DFT results

formula; case; theory; remark; anisotropic ¹⁹³Ir hyperfine constant b (A∥ = a + 2b) [MHz]
gallium monoarsenide (GaAs); Ir interstitial, charge +2, spin 1/2, about Cs symmetry, nucleus: Ir with 4 As at 2.42 to 2.46 Å and 1 Ga at 2.43 Å, part of the defect and with the most spin; HSE; "transition-metal guests' couplings missed their lab check; the orbital term is left out, and may be large; the isotropic part lacks core polarization; in a test radical the isotropic part was over 25% off the all-electron value"; 18.5